Mg4Rh2PtAu [R-3m], (10-10) surface, 3.8 Å film | PBEsol | work function: 3.64 eV
Zr3FeN(110) surface [Cmcm], 12.5 Å thin film | PBEsol | work function: 3.09 eV
Ta2NbCN2(11-20) surface [P3m1], 5.9 Å thin film | PBEsol | work function: 4.34 eV
Y3C2(11-20) surface [R-3m], 9.0 Å thin film | r2SCAN | work function: 2.58 eV
Sc4RuZnGa2(10-10) surface [R-3m], 6.7 Å thin film | PBEsol | work function: 3.58 eV
MnCoAlB2 [Amm2], (010) surface, 7.2 Å film | HSE06 (remark: doubtful) | work function: 4.72 eV
VMo(110) surface [Fd-3m], 10.8 Å thin film | mBEEF | work function: 4.62 eV
Fe3RhPd2(100) surface [Cmmm], 5.7 Å thin film | r2SCAN | work function: 4.63 eV
NbIr(100) surface [Pmma], 13.7 Å thin film | HSE06 | work function: 4.30 eV
LaAlGe2(001) surface [Cmcm], 11.8 Å thin film | r2SCAN+SOC | work function: 3.61 eV
TiNi2Si6(10-10) surface [P-3m1], 9.6 Å thin film | r2SCAN | work function: 4.91 eV
La8Al2Ge(010) surface [C2/m], 7.8 Å thin film | PBEsol | work function: 3.22 eV